{"formula": "CHOH on MeCp-covered Ru(0001) (MeCp coverage 1.9 nm⁻²)", "case": "A = 1.59 nm²", "xc": "rev-vdW-DF2", "remark": "an adsorbed state may be short-lived", "closest C(ads)–Ru(surf) contact [Å]": 2.05, "closest O(ads)–Ru(surf) contact [Å]": 2.24, "d(C–H) in the adsorbate [Å]": 1.11, "d(C–O) in the adsorbate [Å]": 1.50, "d(O–H) in the adsorbate [Å]": 0.98}